Formula & System & Theory & Remark & Characteristic distance from Co to its nearest Co neighbour [Å] & Typical interatomic distance from cobalt to the closest silicon [Å] & Characteristic distance from Si to its nearest Si neighbour [Å] \\
\hline
amorphous solid CoSi$_2$ & melt-quenched & GGA-PBEsol & not fully relaxed; a learned potential made the glass & 2.59 & 2.23 & 2.44 \\
amorphous solid CoSi & melt-quenched & GGA-PBEsol & a learned potential made the glass & 2.53 & 2.23 & 2.51 \\